Relaxed structures from a DFT study of these cases:
- an N vacancy with added H near the interface of Si3N4 on the polar faces of GaN
- an N vacancy near the interface of Si3N4 on the polar faces of GaN

They can include metastable forms and reference structures, such as a clean host or a free molecule. Learned potentials proposed many of the starting structures, and made any amorphous part.

A periodic cell (Ga75H22N145Si50, charge -4), relaxed in r2SCAN:
292
Lattice="11.4786 0 0 -0.4415 11.4701 0 -0.2932 -0.2245 23.9293" pbc="T T T"
H 7.237 10.352 0.006
N 10.15 1.212 0.44
N 0.022 6.623 0.519
N 9.165 4.393 0.66
N 1.665 0.412 0.832
N 6.964 1.956 0.772
N 3.813 2.701 0.83
N 0.745 3.551 0.824
N 6.108 4.964 0.752
N 3.035 5.764 0.841
N 2.135 8.848 0.836
N 10.513 9.625 0.785
N 4.281 11.078 0.774
N 8.273 7.347 0.898
N 5.224 8.066 0.867
N 7.396 10.406 0.999
Ga 8.715 2.47 1.273
Ga 10.112 7.827 1.346
Ga 0.377 1.659 1.37
Ga 5.671 3.154 1.42
Ga 10.927 4.86 1.422
Ga 7.83 5.545 1.441
Ga 4.725 6.25 1.419
Ga 1.761 7.016 1.376
Ga 0.805 10.171 1.418
Ga 9.216 10.966 1.353
Ga 6.51 0.274 1.466
Ga 3.343 0.886 1.469
Ga 2.559 4.079 1.469
Ga 6.962 8.614 1.523
Ga 3.884 9.328 1.499
N 0.334 1.724 3.341
N 8.763 2.491 3.282
N 10.943 4.811 3.333
N 7.843 5.519 3.341
N 1.666 7.077 3.347
N 10.071 7.824 3.292
N 9.198 10.913 3.321
N 6.502 0.192 3.406
N 3.439 0.933 3.412
N 5.623 3.244 3.368
N 2.545 3.991 3.404
N 4.788 6.305 3.377
N 6.952 8.619 3.415
N 3.872 9.357 3.411
N 0.77 10.102 3.383
Ga 1.645 0.426 4.022
Ga 10.064 1.221 4.007
Ga 6.989 1.989 3.989
Ga 3.872 2.72 4.042
Ga 0.775 3.495 4.015
Ga 9.185 4.258 3.994
Ga 6.081 5.018 4.024
Ga 2.996 5.797 4
Ga -0.089 6.587 4.03
Ga 8.296 7.32 3.966
Ga 2.086 8.848 4.046
Ga 10.487 9.599 4.041
Ga 7.429 10.415 4.019
Ga 5.2 8.077 4.06
Ga 4.316 11.146 4.072
N 8.207 7.304 5.843
N 9.2 4.272 5.94
N -0.091 6.566 5.948
N 1.654 0.425 5.986
N 10.075 1.211 5.964
N 6.989 1.981 5.95
N 3.881 2.724 5.989
N 0.797 3.494 5.968
N 6.083 5.01 5.957
N 3.006 5.792 5.952
N 5.179 8.095 5.986
N 2.096 8.865 5.988
N 10.471 9.57 5.999
N 7.426 10.409 5.959
N 4.32 11.152 6.011
Ga 6.545 0.201 6.619
Ga 3.413 0.947 6.642
Ga 0.358 1.718 6.643
Ga 8.755 2.493 6.602
Ga 5.654 3.236 6.61
Ga 2.563 4.016 6.615
Ga 10.969 4.799 6.598
Ga 7.857 5.558 6.575
Ga 4.771 6.295 6.604
Ga 1.68 7.072 6.615
Ga 6.971 8.614 6.576
Ga 3.857 9.363 6.634
Ga 9.198 10.888 6.642
Ga 0.742 10.108 6.678
Ga 9.933 7.77 6.77
H -0.358 7.813 8.251
N 7.899 5.606 8.501
N 4.848 6.292 8.548
N 6.934 8.69 8.511
N 6.541 0.227 8.578
N 3.435 0.97 8.599
N 0.392 1.746 8.618
N 8.769 2.54 8.555
N 5.67 3.254 8.561
N 2.599 4.014 8.577
N 11.031 4.826 8.56
N 1.91 7.065 8.552
N 3.879 9.379 8.574
N 0.776 10.147 8.638
N 9.206 10.965 8.579
Ga 8.533 7.575 8.959
Ga 9.218 4.364 9.117
Ga 0.128 6.615 9.143
Ga 5.238 8.1 9.142
Ga 10.086 1.244 9.207
Ga 7.007 2.004 9.193
Ga 3.912 2.746 9.225
Ga 6.189 5.044 9.153
Ga 3.113 5.775 9.218
Ga 2.115 8.877 9.239
Ga 7.459 10.423 9.186
Ga 4.322 11.155 9.178
Ga 1.681 0.427 9.299
Ga 0.848 3.523 9.25
Ga 10.44 9.529 9.402
N 8.363 7.393 10.984
N 9.217 4.365 11.055
N 6.165 5.01 11.109
N -0.022 6.649 11.06
N 5.258 8.069 11.089
N 4.295 11.116 11.129
N 10.069 1.286 11.154
N 7.005 1.979 11.173
N 3.923 2.78 11.196
N 3.04 5.811 11.169
N 2.151 8.866 11.216
N 7.46 10.422 11.171
N 1.749 0.471 11.308
N 0.847 3.548 11.255
Ga 10.976 4.895 11.635
Ga 10.112 7.993 11.639
N 10.596 9.878 11.606
Ga 6.504 0.162 11.717
Ga 8.783 2.597 11.691
Ga 7.902 5.672 11.672
Ga 4.831 6.273 11.705
Ga 7.039 8.598 11.665
Ga 3.943 9.301 11.748
Ga 3.518 0.993 11.843
Ga 5.701 3.258 11.78
Ga 1.703 7.075 11.818
Ga 0.357 1.733 11.861
Ga 2.618 4.067 11.926
Ga 9.146 11.052 11.93
Ga 0.946 10.156 12.082
H 0.185 1.579 13.407
N 6.102 -0.057 13.546
H 4.032 1.25 13.564
N 8.939 2.964 13.56
N 10.808 5.2 13.584
N 8.085 5.784 13.624
N 5.015 6.127 13.611
N 10.012 7.799 13.6
N 7.004 8.291 13.585
N 5.609 3.211 13.84
N 2.97 4.275 13.811
N 1.424 7.133 13.755
N 4.083 8.682 13.766
N 8.995 0.035 13.985
H -0.001 4.533 13.986
N 1.645 9.823 14.017
H 6.577 3.433 14.09
Si 9.155 4.586 14.066
Si 8.425 7.424 14.117
H 4.282 9.63 14.124
Si -0.21 6.843 14.24
Si 5.521 7.627 14.185
Si 4.585 4.66 14.339
H 0.449 2.664 14.435
Si 5.463 1.297 14.486
Si 2.416 8.331 14.494
H 9.303 10.994 14.492
Si 6.931 11.206 14.64
Si 8.785 1.734 14.721
N 0.566 3.384 15.159
N 7.188 1.397 15.264
Si 2.191 3.892 15.263
Si 0.919 10.588 15.272
N 1.519 0.8 15.509
N 9.214 4.34 15.741
N 10.687 10.626 15.678
N 8.486 7.868 15.844
N 4.625 0.401 15.933
N 10.08 1.837 15.912
N 3.375 2.714 15.852
N 5.712 7.643 15.909
N 6.586 10.175 15.94
N -0.373 6.787 16.008
N 4.72 4.82 16.085
Si 10.616 3.455 16.157
N 2.819 8.023 16.192
Si -0.115 0.797 16.257
Si 3.022 1.152 16.29
H 9.078 5.137 16.346
N 1.964 5.238 16.404
Si 7.053 8.59 16.429
Si 9.818 7.583 16.881
Si 4.396 7.91 16.908
N 1.305 10.031 16.926
Si 5.259 10.846 16.924
H 6.394 2.008 17.012
Si 4.551 3.324 16.964
Si 0.508 5.746 17.14
Si 3.464 5.377 17.197
Si -0.353 10.197 17.301
N 11.074 4.204 17.602
Si 2.525 9.147 17.608
N 4.266 9.545 17.562
N 5.705 2.337 17.701
H 6.821 6.036 17.817
N 2.579 1.345 17.931
N 10.317 8.908 17.937
N -0.151 0.315 17.985
N 9.404 6.433 18.078
N 4.085 6.674 18.104
N 7.101 8.755 18.149
N 6.863 0.108 18.175
N 3.515 3.985 18.192
H 2.022 0.612 18.342
H 8.749 2.13 18.589
N 0.613 6.733 18.582
Si 7.933 5.984 18.778
Si 2.677 2.724 18.927
Si 7.378 10.348 18.877
Si 10.059 3.877 19.033
Si 5.922 1.264 19.137
N 9.631 2.197 19.092
N 8.352 4.418 19.319
N 2.115 8.828 19.339
Si 10.365 0.684 19.4
Si 10.573 6.502 19.364
N 8.984 10.663 19.491
Si 10.113 9.287 19.638
Si 6.507 8.114 19.713
Si 4.284 6.26 19.823
N 4.98 -0.073 19.942
N 1.3 3.02 19.945
Si 1.61 7.249 19.939
N 3.812 2.287 20.115
N 10.926 4.963 20.06
N 5.428 4.885 20.157
N 7.501 6.845 20.232
N 2.573 5.844 20.267
N 9.9 7.76 20.308
N 4.902 7.907 20.273
N 6.64 9.742 20.311
N 6.4 2.465 20.353
Si 7.113 4.031 20.427
N 2.147 0.303 20.497
Si 1.118 4.635 20.61
N -0.025 9.877 20.591
Si 1.721 10.048 20.58
Si 3.778 0.728 20.79
Si 4.895 3.352 20.751
Si 4.783 9.73 20.799
Si 1.127 1.585 21.031
N 10.995 0.929 21.084
H -0.381 10.703 21.091
N 0.707 7.344 21.543
Si 8.698 7.353 21.464
H 0.17 8.21 21.513
N 3.139 9.864 21.666
Si 7.259 10.085 21.914
N 8.364 0.267 22.13
N 7.355 4.291 22.158
N 0.763 4.806 22.31
N 9.542 6.006 22.337
N 8.199 8.73 22.295
N 4.507 3.62 22.401
N 5.524 10.141 22.392
H 7.576 0.809 22.507
N 4.075 0.926 22.463
Si 9.83 1.215 22.517
N 1.671 2.287 22.513
N 10.115 3.011 22.497
H 5.486 6.093 22.544
Si -0.167 6.222 22.652
Si 8.963 4.371 22.829
Si 5.776 4.701 22.945
Si 3.414 2.389 23.045
Si 0.364 3.325 23.038
Si 4.045 10.815 22.965
H 1.888 8.631 23.744
H 10.166 9.411 23.692
H 7.933 7.271 23.817
H 4.946 7.889 23.777

A periodic cell (Ga75H22N145Si50, charge -3, net moment 1 μB), relaxed in r2SCAN:
292
Lattice="11.4786 0 0 -0.4415 11.4701 0 -0.2932 -0.2245 23.9293" pbc="T T T"
H 7.299 10.445 0.041
N 0.001 6.613 0.536
N 10.037 1.253 0.679
N 9.15 4.386 0.686
N 6.931 1.97 0.825
N 3.793 2.702 0.828
N 0.74 3.536 0.828
N 6.087 4.97 0.755
N 10.479 9.646 0.826
N 4.261 11.084 0.783
N 1.632 0.425 0.891
N 3.015 5.767 0.863
N 8.258 7.35 0.908
N 5.203 8.073 0.875
N 2.108 8.857 0.852
N 7.382 10.421 1.043
Ga 8.674 2.481 1.33
Ga 10.093 7.835 1.345
Ga 0.329 1.663 1.408
Ga 5.636 3.168 1.427
Ga 10.919 4.841 1.414
Ga 7.813 5.546 1.437
Ga 4.71 6.254 1.413
Ga 1.741 7.02 1.379
Ga 0.778 10.179 1.437
Ga 9.188 10.982 1.44
Ga 6.483 0.279 1.48
Ga 3.322 0.894 1.473
Ga 2.537 4.072 1.464
Ga 6.945 8.624 1.516
Ga 3.863 9.335 1.503
N 8.735 2.501 3.339
N 10.931 4.811 3.332
N 7.829 5.521 3.344
N 10.059 7.823 3.299
N 6.485 0.194 3.426
N 3.427 0.936 3.424
N 0.319 1.731 3.386
N 5.601 3.252 3.382
N 2.53 3.992 3.408
N 4.776 6.31 3.377
N 1.653 7.08 3.355
N 6.938 8.622 3.416
N 3.857 9.36 3.418
N 0.751 10.103 3.407
N 9.184 10.905 3.394
Ga 1.632 0.43 4.03
Ga 10.048 1.229 4.037
Ga 6.962 1.994 4.001
Ga 3.854 2.724 4.049
Ga 0.765 3.5 4.024
Ga 9.171 4.268 4.002
Ga 6.067 5.024 4.025
Ga 2.986 5.797 3.992
Ga -0.101 6.586 4.03
Ga 8.28 7.322 3.965
Ga 7.406 10.412 4.037
Ga 5.188 8.079 4.057
Ga 2.072 8.85 4.052
Ga 10.477 9.588 4.069
Ga 4.299 11.148 4.08
N 8.201 7.31 5.845
N 9.191 4.277 5.945
N 3 5.792 5.947
N -0.096 6.564 5.948
N 1.644 0.424 5.996
N 10.066 1.214 5.988
N 6.975 1.982 5.962
N 3.867 2.724 5.995
N 0.787 3.498 5.977
N 6.075 5.011 5.958
N 5.169 8.096 5.984
N 2.086 8.868 5.994
N 10.461 9.559 6.026
N 7.412 10.41 5.972
N 4.308 11.152 6.019
Ga 6.531 0.201 6.626
Ga 3.403 0.946 6.649
Ga 8.742 2.498 6.607
Ga 5.641 3.239 6.613
Ga 2.555 4.019 6.615
Ga 10.96 4.8 6.6
Ga 7.847 5.563 6.577
Ga 4.764 6.296 6.602
Ga 1.677 7.072 6.611
Ga 6.961 8.613 6.579
Ga 3.85 9.363 6.637
Ga 0.353 1.719 6.652
Ga 0.735 10.108 6.691
Ga 9.187 10.887 6.652
Ga 9.931 7.75 6.787
H -0.337 7.848 8.27
N 7.887 5.601 8.498
N 4.845 6.29 8.544
N 1.908 7.064 8.543
N 6.934 8.688 8.509
N 6.535 0.225 8.581
N 3.434 0.97 8.601
N 0.393 1.746 8.623
N 8.764 2.544 8.555
N 5.662 3.251 8.56
N 2.596 4.015 8.574
N 11.027 4.823 8.557
N 3.877 9.376 8.573
N 0.778 10.155 8.646
N 9.198 10.973 8.581
Ga 8.529 7.57 8.964
Ga 9.211 4.369 9.116
Ga 0.126 6.611 9.127
Ga 5.237 8.096 9.14
Ga 10.082 1.249 9.206
Ga 7.002 2.003 9.188
Ga 3.906 2.746 9.224
Ga 6.183 5.039 9.153
Ga 3.11 5.776 9.214
Ga 2.113 8.875 9.238
Ga 7.456 10.421 9.188
Ga 4.317 11.151 9.183
Ga 1.687 0.43 9.31
Ga 0.846 3.525 9.251
Ga 10.432 9.542 9.406
N 9.217 4.365 11.047
N -0.026 6.652 11.041
N 8.365 7.387 10.978
N 10.073 1.285 11.149
N 6.164 5 11.109
N 5.26 8.064 11.082
N 4.294 11.111 11.128
N 7.004 1.976 11.162
N 3.918 2.779 11.187
N 0.848 3.55 11.249
N 3.039 5.814 11.162
N 2.153 8.865 11.206
N 7.459 10.42 11.167
N 1.757 0.472 11.31
Ga 10.974 4.897 11.633
Ga 10.11 7.987 11.646
N 10.598 9.875 11.58
Ga 6.505 0.161 11.71
Ga 8.784 2.597 11.682
Ga 7.902 5.668 11.675
Ga 4.832 6.269 11.703
Ga 7.041 8.594 11.663
Ga 3.946 9.293 11.748
Ga 5.696 3.246 11.769
Ga 1.699 7.076 11.812
Ga 3.528 0.993 11.853
Ga 0.359 1.734 11.859
Ga 2.619 4.073 11.924
Ga 9.148 11.05 11.927
Ga 0.948 10.15 12.079
H 0.199 1.582 13.401
N 6.111 -0.025 13.541
H 3.928 1.187 13.475
N 8.929 2.966 13.543
N 10.811 5.197 13.575
N 8.09 5.783 13.619
N 5.036 6.111 13.602
N 10.018 7.797 13.595
N 7.012 8.29 13.576
N 1.427 7.127 13.743
N 2.975 4.28 13.801
N 4.095 8.669 13.752
N 5.598 3.156 13.851
N 9.011 0.024 13.959
H 0.003 4.531 13.98
N 1.669 9.818 13.988
H 6.571 3.387 14.083
Si 9.157 4.583 14.062
Si 8.431 7.424 14.119
H 4.29 9.612 14.124
Si -0.205 6.839 14.24
Si 5.533 7.616 14.183
Si 4.586 4.654 14.34
H 0.472 2.674 14.428
Si 5.544 1.317 14.521
Si 2.426 8.321 14.485
H 9.323 10.987 14.472
Si 6.953 11.192 14.628
Si 8.813 1.73 14.701
N 0.581 3.395 15.151
Si 0.941 10.583 15.245
N 7.226 1.39 15.266
Si 2.202 3.905 15.264
N 1.545 0.797 15.47
N 10.708 10.617 15.623
N 9.222 4.331 15.734
N 3.396 2.73 15.837
N 8.492 7.865 15.841
N 4.654 0.436 15.9
N 10.109 1.838 15.865
N 5.719 7.647 15.902
N 6.6 10.175 15.93
N -0.364 6.785 16.003
N 4.74 4.828 16.074
Si -0.094 0.789 16.212
Si 10.632 3.456 16.152
N 2.829 8.018 16.181
Si 3.033 1.168 16.264
H 9.081 5.126 16.342
N 1.982 5.245 16.404
Si 7.061 8.588 16.434
Si 9.826 7.579 16.881
Si 4.404 7.921 16.903
N 1.31 10.023 16.896
Si 5.278 10.859 16.917
H 6.435 2.025 17.037
Si 4.576 3.333 16.959
Si 0.52 5.748 17.141
Si 3.485 5.388 17.194
Si -0.355 10.193 17.261
N 4.262 9.567 17.533
N 11.088 4.214 17.59
Si 2.525 9.151 17.601
N 5.725 2.349 17.703
H 6.828 6.034 17.815
N -0.142 0.315 17.916
N 2.592 1.355 17.902
N 10.325 8.909 17.921
N 9.411 6.43 18.076
N 4.102 6.685 18.102
N 6.854 0.11 18.174
N 3.548 3.996 18.184
N 7.094 8.76 18.15
H 2.037 0.623 18.319
H 8.731 2.162 18.469
N 0.619 6.734 18.585
Si 7.938 5.986 18.779
Si 2.723 2.727 18.912
Si 7.384 10.356 18.883
N 9.611 2.209 18.974
Si 10.059 3.879 19.013
Si 5.913 1.271 19.152
Si 10.372 0.717 19.322
N 8.362 4.428 19.331
N 2.124 8.83 19.335
Si 10.578 6.498 19.367
N 8.996 10.678 19.446
Si 10.121 9.299 19.628
Si 6.52 8.119 19.718
Si 4.295 6.264 19.827
N 1.379 3.051 19.937
Si 1.614 7.254 19.943
N 5.007 -0.099 19.96
N 3.891 2.251 20.059
N 10.94 4.951 20.054
N 5.44 4.883 20.167
N 7.507 6.844 20.231
N 2.585 5.858 20.274
N 9.905 7.765 20.306
N 4.913 7.91 20.276
N 6.669 9.738 20.329
N 6.432 2.459 20.369
Si 7.131 4.029 20.439
N 2.18 0.305 20.467
Si 1.141 4.638 20.612
N -0.022 9.892 20.586
Si 1.724 10.055 20.573
Si 3.8 0.711 20.787
Si 4.918 3.343 20.753
Si 4.795 9.719 20.814
N 11.029 0.99 20.905
Si 1.137 1.59 20.97
H -0.368 10.771 21.011
Si 8.705 7.334 21.466
H 0.159 8.2 21.526
N 0.7 7.336 21.558
N 3.138 9.857 21.676
Si 7.275 10.055 21.948
N 8.418 0.195 22.211
N 7.353 4.286 22.177
N 0.763 4.783 22.317
N 9.546 5.975 22.341
N 8.194 8.683 22.331
H 7.627 0.81 22.427
N 4.496 3.612 22.397
N 5.527 10.119 22.414
N 4.082 0.922 22.464
N 1.669 2.264 22.491
N 10.117 2.959 22.547
Si 9.948 1.089 22.618
H 5.475 6.094 22.551
Si -0.172 6.194 22.65
Si 8.968 4.326 22.842
Si 5.766 4.698 22.94
Si 3.397 2.378 23.035
Si 0.35 3.283 23.028
Si 4.045 10.809 22.965
H 10.117 9.463 23.735
H 7.925 7.287 23.825
H 4.928 7.903 23.785
H 1.86 8.646 23.759

A periodic cell (Ga75H22N145Si50, charge -1, net moment 1 μB), relaxed in r2SCAN:
292
Lattice="11.4786 0 0 -0.4415 11.4701 0 -0.2932 -0.2245 23.9293" pbc="T T T"
H 7.27 10.322 0.014
N 10.151 1.217 0.446
N 0.019 6.618 0.538
N 9.172 4.391 0.676
N 1.669 0.413 0.844
N 6.981 1.953 0.785
N 3.825 2.701 0.835
N 0.751 3.553 0.832
N 6.114 4.968 0.755
N 2.144 8.848 0.84
N 10.525 9.623 0.786
N 4.29 11.08 0.776
N 3.037 5.767 0.853
N 8.287 7.344 0.913
N 5.241 8.069 0.878
N 7.414 10.401 1.009
Ga 8.725 2.483 1.255
Ga 10.118 7.829 1.35
Ga 9.229 10.956 1.345
Ga 6.518 0.263 1.45
Ga 0.392 1.666 1.367
Ga 5.68 3.157 1.407
Ga 10.938 4.862 1.419
Ga 7.831 5.545 1.447
Ga 4.732 6.251 1.409
Ga 1.766 7.018 1.376
Ga 0.817 10.169 1.415
Ga 3.355 0.887 1.459
Ga 2.571 4.076 1.465
Ga 6.977 8.609 1.537
Ga 3.896 9.328 1.493
N 0.341 1.725 3.339
N 8.785 2.479 3.266
N 10.952 4.816 3.333
N 10.082 7.824 3.3
N 9.216 10.908 3.32
N 6.517 0.183 3.397
N 3.453 0.931 3.406
N 5.637 3.24 3.36
N 2.555 3.989 3.402
N 7.854 5.518 3.354
N 4.793 6.304 3.372
N 1.668 7.077 3.353
N 6.973 8.607 3.434
N 3.884 9.354 3.407
N 0.778 10.103 3.385
Ga 1.66 0.43 4.006
Ga 10.081 1.213 4.007
Ga 6.999 1.981 3.964
Ga 3.884 2.719 4.029
Ga 0.788 3.495 4.002
Ga 9.196 4.25 3.978
Ga 6.082 5.014 4.01
Ga 3.002 5.796 3.988
Ga -0.084 6.59 4.036
Ga 8.318 7.313 3.988
Ga 5.208 8.072 4.05
Ga 2.098 8.848 4.037
Ga 10.505 9.593 4.043
Ga 7.442 10.41 4.011
Ga 4.328 11.143 4.061
N 6.997 1.974 5.929
N 9.203 4.253 5.921
N 6.079 5.008 5.944
N 2.998 5.795 5.944
N 8.255 7.301 5.883
N 1.669 0.432 5.971
N 10.086 1.194 5.967
N 3.885 2.726 5.975
N 0.801 3.488 5.952
N -0.103 6.565 5.966
N 5.19 8.088 5.976
N 2.105 8.867 5.979
N 10.493 9.552 6.018
N 7.446 10.404 5.956
N 4.332 11.148 6.001
Ga 7.853 5.529 6.542
Ga 6.555 0.194 6.604
Ga 3.431 0.951 6.626
Ga 0.372 1.715 6.637
Ga 8.758 2.476 6.587
Ga 5.659 3.229 6.591
Ga 2.564 4.015 6.601
Ga 10.971 4.775 6.595
Ga 4.764 6.292 6.591
Ga 1.674 7.076 6.598
Ga 6.977 8.609 6.559
Ga 3.869 9.36 6.621
Ga 9.216 10.87 6.64
Ga 0.77 10.124 6.656
Ga 9.962 7.754 6.812
N 8.758 2.512 8.535
N 5.675 3.245 8.54
N 11.015 4.747 8.541
N 7.874 5.563 8.473
N 4.795 6.289 8.535
N 1.755 7.093 8.535
N 6.948 8.658 8.495
N 6.557 0.203 8.563
N 3.47 0.986 8.58
N 0.404 1.726 8.61
N 2.589 4.02 8.56
N 3.875 9.367 8.559
N 0.839 10.204 8.618
N 9.226 10.947 8.597
Ga 8.463 7.437 8.915
Ga 9.212 4.326 9.106
Ga 6.148 5.035 9.139
Ga -0.051 6.614 9.095
Ga 5.228 8.087 9.128
Ga 10.088 1.265 9.206
Ga 7 1.987 9.183
Ga 3.918 2.767 9.214
Ga 0.849 3.509 9.248
Ga 3.028 5.804 9.195
Ga 2.114 8.872 9.234
Ga 7.461 10.395 9.185
Ga 4.331 11.144 9.169
Ga 1.743 0.474 9.298
H 10.748 8.256 9.387
Ga 10.584 9.832 9.454
N 8.426 7.418 10.913
N 9.222 4.353 11.036
N 10.077 1.275 11.148
N 6.177 5.012 11.092
N 3.031 5.814 11.144
N -0.027 6.623 11.06
N 5.269 8.058 11.068
N 4.296 11.106 11.112
N 7.006 1.973 11.155
N 3.927 2.785 11.176
N 0.852 3.533 11.247
N 2.153 8.857 11.198
N 7.461 10.414 11.159
N 1.764 0.465 11.298
N 10.592 9.857 11.49
Ga 10.982 4.877 11.641
Ga 7.925 5.675 11.642
Ga 7.051 8.585 11.641
Ga 6.5 0.159 11.705
Ga 8.784 2.591 11.688
Ga 4.826 6.262 11.691
Ga 10.145 7.949 11.691
Ga 3.952 9.288 11.739
Ga 3.538 0.996 11.849
Ga 5.704 3.252 11.768
Ga 1.692 7.061 11.807
Ga 0.367 1.728 11.864
Ga 2.619 4.071 11.919
Ga 9.131 11.052 11.935
Ga 0.968 10.147 12.071
H 0.207 1.534 13.401
N 6.108 -0.023 13.535
H 3.906 1.179 13.464
N 8.943 2.962 13.547
N 10.807 5.201 13.581
N 8.103 5.794 13.583
N 5.023 6.105 13.594
N 10.017 7.822 13.608
N 7.005 8.28 13.551
N 1.419 7.136 13.74
N 4.078 8.68 13.739
N 2.958 4.276 13.799
N 5.588 3.155 13.852
N 9.018 0.016 13.954
H -0.005 4.535 13.998
N 1.613 9.83 13.989
H 6.556 3.392 14.096
Si 9.156 4.587 14.056
Si 8.422 7.428 14.116
H 4.285 9.62 14.113
Si -0.206 6.841 14.247
Si 5.518 7.614 14.169
Si 4.566 4.653 14.344
H 0.445 2.659 14.444
Si 5.544 1.318 14.523
Si 2.407 8.335 14.48
H 9.317 10.985 14.495
Si 6.95 11.19 14.621
Si 8.811 1.732 14.713
N 0.554 3.391 15.153
N 7.223 1.386 15.264
Si 2.178 3.9 15.261
Si 0.903 10.595 15.267
N 1.515 0.804 15.51
N 9.202 4.342 15.729
N 10.674 10.638 15.682
N 3.368 2.727 15.842
N 8.478 7.862 15.836
N 4.642 0.437 15.895
N 10.083 1.839 15.912
N 5.705 7.648 15.889
N 6.592 10.173 15.922
N -0.38 6.789 16.006
N 4.712 4.824 16.082
Si 10.607 3.463 16.159
N 2.814 8.033 16.172
Si -0.113 0.804 16.277
Si 3.018 1.167 16.278
H 9.049 5.131 16.342
N 1.955 5.247 16.396
Si 7.048 8.586 16.427
Si 9.809 7.582 16.883
Si 4.388 7.918 16.891
N 1.293 10.025 16.91
Si 5.267 10.857 16.907
H 6.406 2.034 17.04
Si 4.54 3.331 16.971
Si 0.501 5.749 17.143
Si 3.452 5.385 17.195
Si -0.362 10.195 17.303
N 4.257 9.564 17.532
N 11.066 4.205 17.604
Si 2.519 9.154 17.601
N 5.693 2.344 17.708
H 6.81 6.036 17.824
N 2.591 1.343 17.926
N 10.304 8.909 17.937
N -0.15 0.314 18.003
N 9.395 6.432 18.077
N 4.075 6.687 18.095
N 7.091 8.757 18.144
N 6.855 0.111 18.167
N 3.499 3.991 18.192
H 2.041 0.604 18.337
H 8.743 2.127 18.639
N 0.604 6.738 18.585
Si 7.926 5.982 18.781
Si 2.669 2.723 18.93
Si 7.371 10.35 18.874
Si 10.057 3.876 19.042
Si 5.915 1.264 19.141
N 9.637 2.196 19.121
N 8.35 4.417 19.325
N 2.111 8.834 19.336
Si 10.358 0.676 19.419
Si 10.564 6.502 19.363
N 8.976 10.661 19.502
Si 10.108 9.284 19.64
Si 6.501 8.115 19.71
Si 4.277 6.265 19.818
N 4.974 -0.074 19.945
Si 1.603 7.255 19.941
N 1.291 3.015 19.958
N 3.804 2.291 20.121
N 10.922 4.966 20.068
N 5.425 4.889 20.162
N 7.496 6.848 20.236
N 2.564 5.848 20.267
N 9.896 7.758 20.313
N 4.894 7.912 20.269
N 6.636 9.743 20.31
N 6.396 2.464 20.359
Si 7.11 4.03 20.428
N 2.139 0.306 20.504
Si 1.116 4.64 20.609
N -0.029 9.875 20.592
Si 1.717 10.051 20.579
Si 3.773 0.73 20.791
Si 4.891 3.355 20.751
Si 4.777 9.727 20.798
Si 1.125 1.585 21.049
N 10.984 0.922 21.134
H -0.389 10.69 21.108
Si 8.69 7.356 21.464
H 0.16 8.217 21.521
N 0.7 7.353 21.561
N 3.135 9.864 21.672
Si 7.254 10.08 21.912
N 8.358 0.271 22.144
N 7.356 4.29 22.167
N 0.765 4.814 22.317
N 8.199 8.732 22.31
N 4.509 3.623 22.408
N 9.54 6.01 22.354
N 5.525 10.137 22.398
H 7.561 0.805 22.512
N 4.073 0.926 22.468
Si 9.798 1.242 22.506
N 1.669 2.287 22.533
N 10.114 3.017 22.515
H 5.489 6.106 22.555
Si -0.17 6.223 22.651
Si 8.961 4.38 22.834
Si 5.777 4.709 22.939
Si 3.421 2.391 23.045
Si 0.373 3.337 23.042
Si 4.045 10.815 22.958
H 1.897 8.628 23.747
H 10.167 9.395 23.695
H 7.945 7.27 23.831
H 4.975 7.898 23.787
